Computed values

a-InZnO (In:Zn = 1:2), Zn atom (bonded to 4 O; 3.41 Å from the defect) at an O vacancy holding two H (charge 0; as two H on metals; the missing O was bonded to 1 In and 3 Zn; nearest metals Zn at 1.9 Å, Zn at 2.0 Å, In at 2.1 Å, Zn at 2.7 Å and Zn at 2.9 Å) by LAK on r2SCAN geometries (remark: such values missed their lab check; a learned potential made the glass) => ⁶⁷Zn quadrupole coupling C_Q (eQV_zz/h) 20.3 MHz
hydroxylated α-cristobalite SiO2(101) (single silanols, 4.9 OH/nm²), reaction Y-O-H* + ZnEt2 → Y-O-ZnEt* + C2H6 (next cycle's ligand exchange; following O-H* + YCp3 → O-Y(C5H5)2* + CpH and then O-Y(C5H5)2* + H2O → O-Y(C5H5)(OH)* + CpH and then O-Y(C5H5)(OH)* + H2O → O-Y(OH)2* + CpH; the grafted Y is bonded to three O and one OH of the surface), cell area 1.63 nm² by rev-vdW-DF2//r2SCAN+rVV10 (remark: r2SCAN+rVV10 missed its lab check on barriers; a surface group had already gained or lost an atom, unlike in the equation; the reference surface relaxed to a lower form; the starting fragment isn't quite the equation's) => reaction barrier with respect to the adsorbed initial state 1.22 eV, energy of the activated complex with the isolated reactants taken as zero 0.41 eV, reverse activation energy relative to the adsorbed products 1.73 eV, overall barrier for reaction and desorption, taken as the largest uphill energy difference from any earlier to any later state 1.22 eV
a-InZnO (In:Zn = 1:5), O atom (bonded to 2 In and 2 Zn; 3.23 Å from the defect) at interstitial H (charge -1; as a hydroxyl; nearest metals Zn at 2.0 Å, Zn at 2.3 Å, Zn at 2.5 Å, Zn at 2.5 Å and Zn at 2.8 Å) by HSE06 on r2SCAN geometries (remark: such values missed their lab check; a learned potential made the glass; it may ionize in a larger cell; metals trap two of the electrons, and in HSE06 such forms are almost never as stable as charge +1) => ¹⁷O quadrupole coupling C_Q (eQV_zz/h) 2.57 MHz
hydroxyl-covered wurtzite-type ZnO(0001) bearing 5.6 bridge-bonded OH groups per square nanometer, Zr atom (in C9H17N2Zr; bonded to 2 N and 5 C, and to 2 O of the surface) of the adsorbed product of the step O-H* + ZrCp(NMe2)3 → O-Zr(C5H5)(NMe2)2* + HNMe2, at a coverage of 0.92/nm² by r2SCAN+rVV10 (remark: the slab has an unscreened polarization field; the product may have lower forms) => height along the surface normal, measured from the adsorbate-free slab's topmost heavy atom 1.6 Å
amorphous Ta2O5 surface with OH at an areal density of 4.7 nm⁻², surface O atom (bonded to Ta, and to Al of the adsorbate; 1.2 Å below the adsorbate-free surface's top heavy atom) beside the adsorbed product of the step O-H* + O-AlMe2* → (O)2AlMe* + CH4 (earlier: AlMe3 monomer binds at O-H and loses Me as CH4), at a coverage of 0.79/nm² by HSE06 ΔSCF on r2SCAN+rVV10 geometries (remark: its lab check passed, but had no case like this; one small patch, and a learned potential made the glass; the surface is metastable, as it has a lower form; the product may have lower forms) => O 1s core-level binding energy (CLBE, from the surface's pre-adsorption vacuum level, aligned to one measured peak) 534.66 eV, O 1s binding energy shift relative to the substrate peak -0.65 eV
beta-Si3N4, vanadium replacing Si, -2 charge state, S = 3/2, symmetry close to Cs by r2SCAN on HSE06 geometries => spin population summed over all N atoms 0.34 electrons, spin population summed over all Si atoms 0.23 electrons, spin population summed over all V atoms 2.43 electrons
a-GaZnO (Ga:Zn = 2:1), O atom (bonded to 4 Ga; to 3 Ga without the defect; 2.65 Å from the defect) at an O vacancy holding two H (charge 0; as two H on metals; the missing O was bonded to 3 Ga; nearest metals Ga at 1.8 Å, Ga at 2.1 Å, Ga at 2.2 Å, Zn at 3.4 Å and Ga at 3.5 Å) by r2SCAN (remark: such values missed their lab check; a learned potential made the glass) => ¹⁷O quadrupole coupling C_Q (eQV_zz/h) 4.11 MHz, EFG asymmetry parameter η 0.43
reaction AlCpCl2* → AlCl2* + (Cp)* on Al-terminated NiAl(100) by harmonic transition-state theory on optB88-vdW//rev-vdW-DF2 (remark: the same calculation in rev-vdW-DF2 missed its lab check on barriers) => log₁₀(k_−1/s⁻¹), reverse step, per site with θ = 1 for each reacting adsorbate, T = 300 °C 7.9, reactive sticking coefficient at 300 °C (log10) 0.0
TaC (Fm-3m), free-standing 0.42 nm diameter [110] nanowire, 4 atoms per repeat, as Ta2C2, 300 K, current along the wire by RPBE on rescaled r2SCAN geometries (remark: not checked against measurements; very sensitive to the Fermi level) => ballistic conductance 0.733 G₀, ballistic conductance per unit area 0.397 ×10¹⁵ S/m², ballistic conductance per area normalized to the bulk value 0.375, σ/σ_bulk (same constant τ) 0.155, percentage of ballistic conductance carried by majority-spin electrons 100 %
hydroxylated (-111) face of monoclinic-phase ZrO2 bearing 4.5 bridging OH groups per square nanometer, surface Zr atom (bonded to 6 O, and to N of the adsorbate; 1.3 Å below the adsorbate-free surface's top heavy atom) beside intact adsorbed benzotriazole, at a coverage of 0.75/nm² by r2SCAN ΔSCF on r2SCAN+rVV10 geometries (remark: its lab check passed, but had no case like this; its calibration, in a metal, may not carry over; at best metastable, as a reacted form is lower; a bond of the surface opens; less sure for a transition metal in a compound) => Zr 3d5/2 core-level binding energy (CLBE, from the surface's pre-adsorption vacuum level, aligned to one measured peak) 186.34 eV
Zr in place of one Si atom 1.9 Å below the Si-terminated TaSi2(10-12) surface, Zr relaxes off the site by rev-vdW-DF2 (remark: a host atom moved far off its site) => vertical offset of Zr above the highest atoms of the clean substrate -1.40 Å, off-site relaxation distance of zirconium 0.82 Å, Zr–Ta nearest-neighbour distance 2.60 Å, Zr–Si nearest-neighbour distance 2.62 Å, Bader charge on Zr 0.92 e, maximum displacement of the host atoms 1.24 Å
wurtzite GaN (P63mc), Be on Ga's site next to Zn on Ga's site, charge -1, spin 1/2, about C1 symmetry, nucleus: Ga with 4 N at 1.95 to 1.97 Å, 4.59 Å from the atom with the most spin by HSE06 (remark: the isotropic part lacks core polarization) => A_iso(⁶⁹Ga) 4.49 MHz, axial hyperfine coupling constant b of ⁶⁹Ga (with A∥ = a + 2b) 4.44 MHz
clean AlN(000-1)-2×2 with Al adatoms, reaction InCH3(g) → InCH3* (adsorption of a growth species), 1.00 nm² cell by RPBE//r2SCAN+rVV10 (remark: not checked against measurements; the molecule splits as it adsorbs) => E_ads (negative for exothermic adsorption) -3.00 eV
clean Co(0001), reaction AlMe2* → AlMe* + Me* (further dissociation; following AlMe3 → AlMe2* + Me*; the grafted Al is bonded to three Co of the surface), 0.84 nm² supercell by rev-vdW-DF2//r2SCAN+rVV10 (remark: not checked against measurements) => Ea,fwd, largest local-minimum-to-saddle rise 0.09 eV, reverse activation barrier Ea(rev) 0.53 eV
reaction of In(OH)F(H2O)–OIn(OH)2(H2O) (model compound for In2O3) with HF and the H3O⁺ ion that cleaves the In–O linkage in water, with 3 extra waters treated explicitly, 1 mol L⁻¹ preassembled etchant, metal first coordinates the incoming group by ωB97M-V/SMD//B3LYP-D4 (remark: this method missed its lab check; includes the metal's uptake of water; the metal may hold too few waters; forms with a further bridge, which can be much lower, were left out) => Gibbs energy change ΔG for forming the prereaction complex from the separated reactants at 25 °C -141.5 kJ mol⁻¹, Gibbs free energy of the first transition state (In-F bond formation) relative to the separated reactants at 25 °C -115.0 kJ mol⁻¹, relative free energy of the pre-cleavage intermediate carrying a new non-aqua ligand on the metal (25 °C, sum of isolated reactants set to zero) -157.9 kJ mol⁻¹, G_rel of the product complex (25 °C, reference: infinitely separated reactants) -122.6 kJ mol⁻¹
diamond cubic Si, Pt–Na defect pair (Pt_Si–Na_i), lowest-energy configuration for each charge state by HSE06 (remark: the spin is unsure) => lowest principal value of the defect elastic dipole, q = -1, Fermi energy at the valence-band maximum (expansion positive) -2.0 eV, intermediate principal value of the force dipole tensor (elastic dipole, positive for dilation of the crystal) in the -1 charge state, EF at the valence band top 11.6 eV, elastic dipole tensor, max. principal value (q = -1, EF at VBM, > 0 for expansion) 12.8 eV